Simulation summary

crystal & space group & functional & computed bandgap [eV] \\
\hline
NaBa$_{3}$NbO$_{6}$ & R$\bar{3}$c & r2SCAN meta-GGA & 3.63 \\
Ca$_{2}$Ni$_{12}$Si$_{7}$ & P$\bar{6}$ & r2SCAN meta-GGA & 0.00 \\